DFT results

crystal; symmetry; case; method; remark; result
single Pb atom on freestanding 1H-MoS2 monolayer with an S divacancy formed by removing the top and bottom S atoms of one column; -; -; rev-vdW-DF2 on r²SCAN+rVV10 geometries; not checked against measurements; permeation barrier across the sheet, referenced to the landing site 4.58 eV
gas-phase dissociative electron attachment e⁻ + InH2(OEt) → InH2⁻ + OEt; -; -; ωB97M-V//ωB97X-D3(BJ); "not checked against measurements; a structure keeps a stray imaginary mode"; minimum energy thermochemically required for the reaction at 0 K 1.92 eV
reaction IrCp(CO)2* → Ir(cyclo[CCHCHCHCH])(CO)2* + H* on Si-terminated IrSi(011) (axes b < a < c); -; -; optB88-vdW//rev-vdW-DF2; the same calculation in rev-vdW-DF2 missed its lab check; "intrinsic activation energy of the surface step, from the adsorbed reactant 0.85 eV; transition-state energy referenced to the vapour-phase reactant -1.19 eV"
clean AlN(10-10); -; Al atom (bonded to 3 Cl, and to 2 N and Al of the surface) of intact adsorbed AlCl3, θ = 1.08 nm⁻²; HSE06 ΔSCF on r²SCAN+rVV10 geometries; "its lab check passed, but had no case like this; its calibration, in a metal, may not carry over; at best metastable, as a reacted form is lower"; binding energy Eb of the aluminum 2p3/2 level with respect to the vacuum level of the surface without adsorbates (calibrated to one measured line) 80.20 eV
MgF2(110); -; ligand transfer F* + Si(CH3)4 → CH3* + SiF(CH3)3, which hands CH3 to a top Mg atom (originally bonded to 5 F), 1.58 nm² cell; r²SCAN+rVV10; not checked against measurements; "adsorption energy before reaction (negative if bound) -0.93 eV; reaction energy to the adsorbed products, referenced to the separated reactants, excluding desorption 0.92 eV"
adsorbate-free Ge(001)-(2×1); -; "reaction SiH2Cl2(g) → SiHCl2* + H* (dissociative adsorption; SiHCl2 goes to the Sn atom and H to the Ge atom) at neighbouring atoms of two dimers in one row (bare Ge and bare Sn), 2.56 nm² slab cell"; transition-state theory on HSE06-D3(BJ)//r²SCAN+rVV10; r2SCAN+rVV10 missed its lab check on barriers; "log10 r (r in s⁻¹ per free site), from the gas phase at 1 Torr and 300 °C -0.2; log10 r (r in s⁻¹ per free site), from the gas phase at 1 Torr and 400 °C 0.0; log10 r (r in s⁻¹ per free site), from the gas phase at 1 Torr and 500 °C 0.2; log₁₀ of the first-order rate constant for reaction from the adsorbed state, in s⁻¹, at 300 °C 6.0; log₁₀ of the first-order rate constant for reaction from the adsorbed state, in s⁻¹, at 400 °C 6.8; log₁₀ of the first-order rate constant for reaction from the adsorbed state, in s⁻¹, at 500 °C 7.4"
porous OSG low-k dielectric (SiCOH) with Si:CH3 = 3:2 (represented by Si27C18O45H54); -; reaction Si-O + H2 → Si-H + H-O of one molecule with one Si-O bond, a single typical 1.61 Å bond between the attacked Si (bound to 4 O) and the leaving O (bound to 2 Si, bond angle 143°); r²SCAN+rVV10; "barely checked against measurements; the glass is a bond-switching model; probably about 0.2 eV too low, to judge by coupled cluster on molecules"; "saddle-point energy (isolated molecule + pristine glass taken as zero) 2.69 eV; ETS − E(lowest state of the molecule beside the bond) 2.76 eV"
gas-phase reaction Fe(guan)2 → Fe(guan) + guan; -; guan: N,N'-diisopropyl-2-dimethylamidoguanidinato; a collision-limit estimate on PBE0-D3(BJ); "not checked against measurements; a ground state's spin is unsure"; "common logarithm of an upper bound on the high-pressure-limit rate constant in s⁻¹ at 200 °C -23.1; common logarithm of an upper bound on the high-pressure-limit rate constant in s⁻¹ at 300 °C -15.3; common logarithm of an upper bound on the high-pressure-limit rate constant in s⁻¹ at 400 °C -9.8"
gas-phase reaction Si(OEt)4 + HF → SiF(OEt)3 + EtOH; -; -; ωB97M(2)//PBE0-D3(BJ); "not checked against measurements; the barrier from the reactants' complex may be much higher"; HTS − ΣH(separated reactants) at 298 K, one step 52.0 kJ mol⁻¹
CoCl2(10-14) surface; -; reaction Co(CH3)* + Cl* + CH4(g) → Co(CH3)2* + HCl(g) at a top Co atom (originally bonded to 5 Cl), lateral cell area of 1.49 nm²; r²SCAN+rVV10; "not checked against measurements; another spin state is close in energy; its electronic state is in doubt"; ΔE of ligand uptake 1.99 eV
the gas-phase dissociative electron attachment e⁻ + SiCl(OH)2 → Si(OH)2 + Cl⁻; -; -; r²SCAN-D4//ωB97X-D3(BJ); not checked against measurements; minimum energy thermochemically required for the reaction at 0 K -0.52 eV
organosilicate glass (SiCOH) with one methyl group to each Si (modelled as Si22C22O33H66); -; reaction Si-O + H2 → Si-H + H-O of one molecule with one Si-O bond, at one 1.63 Å bond picked for a low product, with the attacked Si bonded to 3 O and 1 C, and the leaving O to 2 Si at an angle of 135° to the bond; r²SCAN on r²SCAN+rVV10 geometries; "not checked against measurements; the glass is a bond-switching model"; relative energy ΔE of the reactant complex (free gas + empty glass = 0) 0.34 eV
layered hexagonal (held flat) AlN with Zn on 4.17% of the cation sites and Si on 4.17% of the cation sites; -; stress-free, one quasi-random Al44Zn2Si2N48 cell; r²SCAN+rVV10; -; "volume per cation site 19.42 Å^3; unit-cell c/a ratio 1.265"
orthorhombic antipolar Hf0.5Zr0.5O2 (space group No. 61, Pbca) containing scandium on 6.25% of its cation sites and charge-balancing oxygen vacancies on 1.56% of its O sites; -; epitaxially strained to the (001) plane of the polar phase at -2% biaxial strain, in its own lowest-energy orientation, single Hf15Zr15Sc2O63 SQS; r²SCAN+rVV10; -; "mean Bader charge on Sc atoms 2.11 e; mean Bader charge on Hf atoms 2.73 e; mean Bader charge on Zr atoms 2.69 e; mean Bader charge on O atoms -1.35 e"
wurtzite ZnO; P63mc; vacancy of O next to a vacancy of Zn, charge +2, spin 1, about Cs symmetry, nucleus: Zn with 4 O at 1.94 to 2.01 Å, 2.01 Å from the atom with the most spin, mean of 2 alike, the higher in isotropic coupling's size of 2 such; PBEsol on HSE06 geometries; -; "⁶⁷Zn quadrupolar coupling constant CQ 7.95 MHz; Voronoi spin population of the atom 0.020 electrons"
removal of one neutral bromine atom from gaseous SiH2BrI⁻ to leave SiH2I⁻; -; -; ωB97M-V//ωB97X-D3(BJ); not checked against measurements; ΔE of dissociation at 0 K 2.50 eV
ZB InP; -; interstitial H atom (H_i), trigonal C_3v center, charge q = +1; PBEsol at r²SCAN's lattice; further local modes may be missing; length of the H–P bond at the defect center in a supercell of 64 lattice sites with single-k-point sampling 1.439 Å
cubic Ge; Fd-3m, #227; Ge-site Se at the (111) ESF, q = 0; HSE06 on r²SCAN geometries (VASP); "not checked against measurements; the reference site may not be converged"; segregation energy at the site closest to the fault plane (negative = bound) -0.187 eV
CH2CHCCH* + O* → CHCHCCH* + OH* on Mo(110); -; -; rev-vdW-DF2; -; "dTS(C-H), breaking bond 1.55 Å; dTS(H-O), forming bond 1.21 Å; magnitude of the TS imaginary frequency with the slab atoms held fixed 1371 cm^-1; net atomic Bader charges summed over the adsorbate in the transition state -2.42 e; zero-point vibrational energy correction to the forward reaction barrier -0.11 eV"
Hf0.5Zr0.5O2 in the tetragonal P42/nmc structure with Ba replacing 6.25% of the cations, charge-balanced by vacancies on 3.12% of the O sites; -; epitaxially strained to the (001) plane of the polar phase at -2% biaxial strain, in its own lowest-energy orientation, single Hf15Zr15Ba2O62 SQS; r²SCAN+rVV10; "not checked against measurements; the tetragonal cell is distorted, and is tetragonal only on average"; "pseudocubic lattice parameter, shortest axis 4.934 Å; intermediate pseudocubic lattice parameter 5.191 Å; pseudocubic long-axis length 5.251 Å"
amorphous 1:3:6 indium-gallium-zinc oxide; -; "Zn atom (bonded to 3 O; to 4 O without the defect; 2.43 Å from the defect) at an O vacancy holding one H (charge +1; as H on metal; the missing O was bonded to 1 In and 2 Zn; nearest metals Zn at 1.9 Å, In at 2.1 Å, Zn at 2.4 Å, Zn at 3.0 Å and Zn at 3.0 Å)"; r2SCAN; "such values missed their lab check; a learned potential made the glass"; "⁶⁷Zn quadrupolar coupling constant C_Q 56.6 MHz; EFG tensor asymmetry 0.22"
SiCl3N(CH3)2 on the Si-terminated PtSi(011) surface (axes b < a < c); -; -; r²SCAN+rVV10//rev-vdW-DF2; the same calculation in rev-vdW-DF2 missed its lab check; "adsorption energy E_ads (negative = bound) -1.12 eV; E_form relative to CH4, NH3, SiH4, HCl and H2 gases -2.13 eV"
HfCp(NMe2)3 adsorbed on bare Pt(111); -; coverage 0.94 per nm², intact; rev-vdW-DF2; -; minimum N-Pt distance between adsorbate N and surface Pt 2.15 Å
an isolated pair of neutral B and N atoms; -; lowest electronic state found, spin-unrestricted; scalar-relativistic r²SCAN; -; "⟨S**2⟩ at r = 0.6 Å 2.00; ⟨S**2⟩ at r = 0.7 Å 2.00; ⟨S**2⟩ at r = 0.8 Å 2.00; ⟨S**2⟩ at r = 0.9 Å 0.96; ⟨S**2⟩ at r = 1 Å 0.85; ⟨S**2⟩ at r = 1.1 Å 0.78"